| Compound | System | Theory | Remark | Result |
|---|---|---|---|---|
| polar o-phase (Pca21) Hf0.5Zr0.5O2 (010) film with 6 layers of metal ions and vacuum on both sides | polar axis c, Hf and Zr in alternate planes, with 2 NH3 taken up on each face per 27 Å² cell | r2SCAN+rVV10 | not checked against measurements | average bond length d_avg between surface NH3 and its 1 coordinating cation 2.35 Å; average q_Bader of surface NH3 bound to 1 cation 0.03 e; mean bond length of surface oxygen with 2 cation neighbours 2.05 Å; avg. Bader charge of surface O (CN = 2) -1.30 e; mean bond length of surface oxygen with 4 cation neighbours 2.21 Å; avg. Bader charge of surface O (CN = 4) -1.35 e |
| free-standing (001)-cut slab of Pbca TiO2 (brookite) containing 6 layers of metal atoms | indexed on a 9.2 × 5.4 × 5.1 Å cell, with 1 NH3 taken up on each face per 50 Å² cell | r2SCAN+rVV10 | not checked against measurements | average bond length d_avg between surface NH3 and its 1 coordinating cation 2.20 Å; average q_Bader of surface NH3 bound to 1 cation 0.08 e; mean bond length of surface oxygen with 2 cation neighbours 1.85 Å; avg. Bader charge of surface O (CN = 2) -1.12 e; mean bond length of surface oxygen with 3 cation neighbours 1.98 Å; avg. Bader charge of surface O (CN = 3) -1.19 e |